We ran PBEsol ΔSCF on HSE06 geometries on a Si atom (bonded to 3 Si at 2.35 to 2.37 Å; 0.0 Å from the defect's centre; 0.6 Å into the Si0.75Ge0.25 from the interface) at a Si dangling bond (backed by three Si, a centre of the Pb family) (charge -1; 0.6 Å into the Si0.75Ge0.25 from the interface) in a stack of SiO₂ on (110)-oriented Si₀.₇₅Ge₀.₂₅ strained to match the silicon lattice (remark: atoms' shifts narrowly missed their lab check; one small model of the interface; the frozen core made Si's shifts 12% too large in test molecules) and found that its core-level Si 2p binding-energy shift (relative to the same atom without the defect) is -1.30 eV, its initial-state part of the Si 2p shift (relative to the same atom without the defect) is -1.03 eV and its final-state (screening) part of the Si 2p shift (relative to the same atom without the defect) is -0.27 eV.
When a Si atom (bonded to 3 O at 1.63 Å and 1 Si at 2.39 Å; 1.4 Å from the defect's centre; 3.3 Å into the amorphous SiO2 from the interface) at an O vacancy (charge 0; 3.0 Å into the amorphous SiO2 from the interface) in a stack of orthorhombic Hf₀.₅Zr₀.₅O₂(100)/amorphous SiO₂ stack is calculated with PBEsol ΔSCF on HSE06 geometries (remark: atoms' shifts narrowly missed their lab check; one small model of the interface; the alloy is an ordered stand-in; the frozen core made Si's shifts 12% too large in test molecules), the core-level Si 2p binding-energy shift (relative to the same atom without the defect) is -0.66 eV, the initial-state part of the Si 2p shift (relative to the same atom without the defect) is -0.21 eV and the final-state (screening) part of the Si 2p shift (relative to the same atom without the defect) is -0.45 eV.
When a Rhᵢ center in 4H-silicon carbide (4H polytype, charge +3, atom: Si with 4 C at 1.76 to 2.01 Å and 1 Rh at 2.18 Å, 2.2 Å from the defect) is calculated with r2SCAN ΔSCF (remark: such values missed their lab check; the frozen core may make Si's shifts 10 to 20% too large), the core-level Si 2p binding-energy shift (relative to the same site in the perfect crystal) is 1.97 eV, the core-level Si 2p binding-energy shift (relative to the mean over Si's sites in the perfect crystal) is 1.98 eV, the initial-state part of the Si 2p shift (relative to the same site in the perfect crystal) is 2.17 eV and the final-state (screening) part of the Si 2p shift (relative to the same site in the perfect crystal) is -0.20 eV.
When a Si atom (bonded to 3 O at 1.61 to 1.65 Å and 1 C at 1.82 Å; 1.3 Å from the defect's centre; 0.4 Å into the amorphous SiO2 from the interface) at a Si vacancy (charge -2; 0.7 Å into the 4H-SiC from the interface) in a stack of SiO₂ layer on the 4H-SiC(112̄0) surface is calculated with r2SCAN ΔSCF on HSE06 geometries (remark: atoms' shifts narrowly missed their lab check; one small model of the interface; atoms move off their sites; not converged with the cell's size; the frozen core made Si's shifts 12% too large in test molecules), the core-level Si 2p binding-energy shift (relative to the same atom without the defect) is -0.09 eV.
When a Si atom (bonded to 3 O at 1.62 to 1.65 Å and 1 Si at 2.43 Å; 1.4 Å from the defect's centre; 4.4 Å into the amorphous SiO2 from the interface) at an O vacancy (charge 0; 3.4 Å into the amorphous SiO2 from the interface) in a stack of (110)Si/SiO₂ structure is calculated with r2SCAN ΔSCF on HSE06 geometries (remark: atoms' shifts narrowly missed their lab check; one small model of the interface; the frozen core made Si's shifts 12% too large in test molecules), the core-level Si 2p binding-energy shift (relative to the same atom without the defect) is -0.68 eV.
When a Si atom (bonded to 3 O at 1.61 to 1.62 Å and 1 Si at 2.35 Å; bonded to the added O; 0.1 Å into the Si from the Si/SiO2 interface at the channel's upper face) at interstitial O (charge 0; 1.4 Å into the amorphous SiO2 from the Si/SiO2 interface at the channel's upper face) in a stack of HfO₂/SiO₂ gate stack on Si(001) is calculated with r2SCAN ΔSCF on HSE06 geometries (remark: atoms' shifts narrowly missed their lab check; one small model of the interface; atoms move off their sites; the frozen core made Si's shifts 12% too large in test molecules), the core-level Si 2p binding-energy shift (relative to the mean line inside the Si without the defect) is 2.51 eV.
When a Si atom (bonded to 1 O at 1.64 Å and 3 N at 1.75 to 1.78 Å; 3.6 Å from the defect's centre; 1.6 Å into the amorphous Si3N4 from the interface) at an N vacancy with added Cl (charge +2; 1.9 Å into the amorphous SiO2 from the interface) in a stack of SiO2 on Si3N4 is calculated with PBEsol ΔSCF on HSE06 geometries (remark: atoms' shifts narrowly missed their lab check; one small model of the interface; atoms move off their sites; the frozen core made Si's shifts 12% too large in test molecules), the core-level Si 2p binding-energy shift (relative to the mean line inside the amorphous Si3N4 without the defect) is 1.86 eV, the initial-state part of the Si 2p shift (relative to the mean line inside the amorphous Si3N4 without the defect) is 1.74 eV and the final-state (screening) part of the Si 2p shift (relative to the mean line inside the amorphous Si3N4 without the defect) is 0.12 eV.
When Si on La's site next to Sr on La's site in hexagonal La2O3 (P-3m1) (charge -2, atom: Si with 3 O at 1.71 to 1.82 Å, part of the defect) is calculated with HSE06 ΔSCF on r2SCAN geometries (remark: such values missed their lab check; the frozen core may make Si's shifts 10 to 20% too large), the core-level Si 2p binding-energy shift (relative to Si on La's site at charge +1) is -1.75 eV.
We ran r2SCAN ΔSCF on HSE06 geometries on a Si atom (bonded to 4 O at 1.59 to 1.85 Å; 2.7 Å from the defect's centre; 5.6 Å into the amorphous SiO2 from the interface) at an O vacancy (charge +2; 5.5 Å into the amorphous SiO2 from the interface) in a stack of SiO₂-on-GaN heterostructure with (11̄00) substrate orientation (remark: atoms' shifts narrowly missed their lab check; one small model of the interface; the frozen core made Si's shifts 12% too large in test molecules) and found that its core-level Si 2p binding-energy shift (relative to the same atom without the defect) is 2.47 eV.
We ran r2SCAN ΔSCF on Hf on Si's site next to a vacancy of N in beta-Si3N4 (P63/m) (charge -1, on the N site with 3 Si at 1.73 Å, atom: Si with 3 N at 1.78 to 1.81 Å, 1.7 Å from the defect) (remark: such values missed their lab check; the frozen core may make Si's shifts 10 to 20% too large) and found that its core-level Si 2p binding-energy shift (relative to the perfect crystal) is -2.03 eV, its initial-state part of the Si 2p shift (relative to the perfect crystal) is -1.63 eV and its final-state (screening) part of the Si 2p shift (relative to the perfect crystal) is -0.40 eV.
We ran PBEsol ΔSCF on r2SCAN geometries on the F_O–Si_Zr pair in monoclinic zirconium dioxide (No. 14) (charge -1, on the O site with 4 Zr at 2.15 to 2.27 Å, atom: Si with 3 O at 1.74 to 1.79 Å, part of the defect) (remark: such values missed their lab check; the frozen core may make Si's shifts 10 to 20% too large) and found that its core-level Si 2p binding-energy shift (relative to Si on Zr's site at charge 0) is -2.69 eV.
When a Si atom (bonded to 2 O at 1.64 to 1.67 Å and 2 Si at 2.34 to 2.39 Å; bonded to the added O; 0.4 Å into the Si0.75Ge0.25 from the Si0.75Ge0.25/SiO2 interface at the channel's upper face) at an O vacancy with added H and OH (charge 0; 0.2 Å into the amorphous SiO2 from the Si0.75Ge0.25/SiO2 interface at the channel's upper face) in a stack of HfO2/SiO2 on Si0.75Ge0.25(001) strained to Si is calculated with HSE06 ΔSCF (remark: atoms' shifts narrowly missed their lab check; one small model of the interface; the alloy is an ordered stand-in; the frozen core made Si's shifts 12% too large in test molecules), the core-level Si 2p binding-energy shift (relative to the mean line inside the Si0.75Ge0.25 without the defect) is 1.91 eV.
When O on N's site next to Si on B's site in h-BN (P63/mmc) (at the measured lattice, charge -2, atom: Si with 2 N at 1.79 to 1.86 Å and 2 B at 2.09 to 2.12 Å, part of the defect) is calculated with r2SCAN ΔSCF (remark: such values missed their lab check; the frozen core may make Si's shifts 10 to 20% too large), the core-level Si 2p binding-energy shift (relative to Si on B's site at charge +1) is -4.59 eV, the initial-state part of the Si 2p shift (relative to Si on B's site at charge +1) is -4.13 eV and the final-state (screening) part of the Si 2p shift (relative to Si on B's site at charge +1) is -0.46 eV.
We ran HSE06 ΔSCF on a Si atom (bonded to 3 O at 1.59 to 1.63 Å and 1 N at 1.72 Å; 3.0 Å from the defect's centre; 0.9 Å into the amorphous Si4O5N2 from the interface) at an N vacancy (charge 0; spin moment 1 μB; 3.0 Å into the amorphous Si4O5N2 from the interface) in a stack of (001)Si/Si₄O₅N₂ structure (remark: atoms' shifts narrowly missed their lab check; one small model of the interface; the mean of any spin-split line; atoms move off their sites; the frozen core made Si's shifts 12% too large in test molecules; includes this model's interface dipole) and found that its core-level Si 2p binding-energy shift (relative to the mean line inside the Si without the defect) is 3.13 eV.
When a Si atom (bonded to 3 O at 1.64 to 1.66 Å and 1 Si at 2.51 Å; 1.3 Å from the defect's centre; 3.7 Å into the amorphous SiO2 from the interface) at an O vacancy (charge 0; 4.5 Å into the amorphous SiO2 from the interface) in a stack of SiO₂ on (001)-oriented Si₀.₅Ge₀.₅ strained to match the silicon lattice is calculated with r2SCAN ΔSCF on HSE06 geometries (remark: atoms' shifts narrowly missed their lab check; one small model of the interface; the alloy is an ordered stand-in; a final state kept from drawing electrons into an empty level; the frozen core made Si's shifts 12% too large in test molecules; includes this model's interface dipole), the core-level Si 2p binding-energy shift (relative to the mean line inside the Si0.5Ge0.5 without the defect) is 3.99 eV.
We ran r2SCAN ΔSCF on HSE06 geometries on a Si atom (bonded to 3 O at 1.59 to 1.60 Å and 1 F at 1.61 Å; bonded to the added F; 3.4 Å into the amorphous SiO2 from the interface) at an O vacancy with added 2 F (charge 0; 1.8 Å into the amorphous SiO2 from the interface) in a stack of amorphous SiO2 on amorphous InGaZnO4 (model 2) (remark: atoms' shifts narrowly missed their lab check; one small model of the interface; the frozen core made Si's shifts 12% too large in test molecules) and found that its core-level Si 2p binding-energy shift (relative to the mean line inside the amorphous SiO2 without the defect) is 0.00 eV.
We ran r2SCAN ΔSCF on HSE06 geometries on a Si atom (bonded to 2 Si at 2.35 to 2.59 Å and 2 Ge at 2.38 to 2.49 Å; 2.1 Å from the defect's centre; 3.5 Å into the Si0.5Ge0.5 from the interface) at a Ge vacancy (charge -2; 2.1 Å into the Si0.5Ge0.5 from the interface) in a stack of Si₀.₅Ge₀.₅ biaxially strained to match the underlying Si(001) substrate (remark: atoms' shifts narrowly missed their lab check; one small model of the interface; the frozen core made Si's shifts 12% too large in test molecules) and found that its core-level Si 2p binding-energy shift (relative to the same atom without the defect) is -0.70 eV.
When a Si atom (bonded to 1 O at 1.74 Å and 2 Si at 2.42 to 2.43 Å; 0.0 Å from the defect's centre; 0.1 Å into the Si from the interface) at a Si dangling bond (backed by two Si and one O) (charge -1; 0.1 Å into the Si from the interface) in a stack of (001)Si/HfO₂ structure is calculated with r2SCAN ΔSCF on HSE06 geometries (remark: atoms' shifts narrowly missed their lab check; one small model of the interface; the frozen core made Si's shifts 12% too large in test molecules), the core-level Si 2p binding-energy shift (relative to the same atom without the defect) is -1.47 eV.
We ran HSE06 ΔSCF on a Si atom (bonded to 1 H at 1.48 Å and 4 N at 1.79 to 2.08 Å; bonded to the added H; 1.3 Å into the amorphous Si3N4 from the interface at the N face (000-1) of GaN) at interstitial H (charge -1; 1.0 Å into the amorphous Si3N4 from the interface at the N face (000-1) of GaN) in a stack of Si₃N₄ on polar GaN surfaces (remark: atoms' shifts narrowly missed their lab check; one small model of the interface; the frozen core made Si's shifts 12% too large in test molecules) and found that its core-level Si 2p binding-energy shift (relative to the mean line inside the amorphous Si3N4 without the defect) is -0.39 eV.
We ran HSE06 ΔSCF on r2SCAN geometries on the Vac_O–Hᵢ pair in zircon-type ZrSiO₄ (charge -3, atom: Si with 3 O at 1.74 to 1.77 Å and 1 H at 1.76 Å, 1.3 Å from the defect) (remark: such values missed their lab check; the frozen core may make Si's shifts 10 to 20% too large) and found that its core-level Si 2p binding-energy shift (relative to the perfect crystal) is -2.93 eV.
We ran r2SCAN ΔSCF on HSE06 geometries on a Si atom (bonded to 4 O at 1.61 to 1.65 Å; 2.6 Å from the defect's centre; 1.2 Å into the amorphous SiO2 from the interface) at an O vacancy (charge +2; 0.6 Å into the amorphous SiO2 from the interface) in a stack of monoclinic HfO2(001) on amorphous SiO2 (remark: atoms' shifts narrowly missed their lab check; one small model of the interface; the frozen core made Si's shifts 12% too large in test molecules) and found that its core-level Si 2p binding-energy shift (relative to the same atom without the defect) is 1.42 eV.
We ran LAK ΔSCF on r2SCAN geometries on a Si atom (bonded to 3 O at 1.66 to 1.74 Å and 1 Ti at 2.78 Å; 1.2 Å from the defect's centre; 2.6 Å into the amorphous SiO2 from the electrode's outer plane) at an O vacancy (1.9 Å into the amorphous SiO2 from the electrode's outer plane) in a stack of TiN(001)/a-SiO₂/TiN(001) (+1.7 O/nm²) (remark: atoms' shifts narrowly missed their lab check; one small model of the interface; the frozen core made Si's shifts 12% too large in test molecules) and found that its core-level Si 2p binding-energy shift (relative to the same atom without the defect) is -1.52 eV.
When a Si atom (bonded to 1 P at 2.29 Å and 3 Si at 2.36 to 2.44 Å; bonded to the added P; 1.7 Å into the Si from the interface) at a Si dangling bond (backed by three Si) with P in place of the Si (charge 0; 0.7 Å into the Si from the interface) in a stack of (001)Si/Al₂O₃ structure is calculated with r2SCAN ΔSCF on HSE06 geometries (remark: atoms' shifts narrowly missed their lab check; one small model of the interface; the frozen core made Si's shifts 12% too large in test molecules), the core-level Si 2p binding-energy shift (relative to the same atom without the defect) is 0.52 eV.
When a Si atom (bonded to 4 O at 1.62 to 1.63 Å; 3.0 Å into the amorphous SiO2 from the electrode's outer plane) in a stack of amorphous SiO₂ sandwiched between two Pt(111) electrodes is calculated with r2SCAN ΔSCF (remark: atoms' shifts narrowly missed their lab check; one small model of the interface; the stack has a lower, rebuilt form; the shift's zero is unsure by a few tenths of an eV; the frozen core made Si's shifts 12% too large in test molecules), the core-level Si 2p binding-energy shift (relative to the mean line 3 to 5.5 Å from the metal in the amorphous SiO2) is -0.42 eV.
We ran r2SCAN ΔSCF on the Si_B–Hᵢ pair in cubic boron arsenide (charge 0, atom: Si with 1 H at 1.52 Å and 4 As at 2.27 to 2.43 Å, part of the defect) (remark: such values missed their lab check; one k-point can split like atoms by about 0.3 eV; the frozen core may make Si's shifts 10 to 20% too large) and found that its core-level Si 2p binding-energy shift (relative to Si on B's site at charge +1) is -1.04 eV, its initial-state part of the Si 2p shift (relative to Si on B's site at charge +1) is -1.11 eV and its final-state (screening) part of the Si 2p shift (relative to Si on B's site at charge +1) is 0.07 eV.
When the Si_Ga–Si_Ga pair in 3C-gallium phosphide (charge 0, atom: Si with 4 P at 2.27 to 2.56 Å and 1 Si at 2.54 Å, part of the defect) is calculated with r2SCAN ΔSCF (remark: such values missed their lab check; one k-point can split like atoms by about 0.3 eV; the frozen core may make Si's shifts 10 to 20% too large), the core-level Si 2p binding-energy shift (relative to Si on Ga's site at charge +1) is -0.77 eV, the initial-state part of the Si 2p shift (relative to Si on Ga's site at charge +1) is -0.62 eV and the final-state (screening) part of the Si 2p shift (relative to Si on Ga's site at charge +1) is -0.15 eV.
When the Al_C–Si_C pair in cubic diamond (carbon) (charge +1, atom: Si with 3 C at 1.79 Å and 1 Al at 2.22 Å, part of the defect) is calculated with HSE06 ΔSCF on r2SCAN geometries (remark: such values missed their lab check; one k-point can split like atoms by about 0.3 eV; the frozen core may make Si's shifts 10 to 20% too large), the core-level Si 2p binding-energy shift (relative to Si on C's site at charge 0) is 1.79 eV.
When the Si_Hf–Cuᵢ pair in monoclinic hafnia (charge -1, atom: Si with 3 O at 1.68 to 1.73 Å and 1 Cu at 2.16 Å, part of the defect) is calculated with r2SCAN ΔSCF (remark: such values missed their lab check; the frozen core may make Si's shifts 10 to 20% too large), the core-level Si 2p binding-energy shift (relative to Si on Hf's site at charge 0) is -2.85 eV, the initial-state part of the Si 2p shift (relative to Si on Hf's site at charge 0) is -2.52 eV and the final-state (screening) part of the Si 2p shift (relative to Si on Hf's site at charge 0) is -0.33 eV.